Calculated properties

* YPb2TaO6 (Pmm2): r²SCAN formation energy per atom -2.56 eV atom⁻¹
* Cd2SSe (P-4m2, no. 115), (001) in-plane biaxial strain of -1.5%: r²SCAN ΔE vs. the undeformed cell 1.756 meV atom⁻¹, average in-plane stress (σxx + σyy)/2 (tensile > 0) -0.711 GPa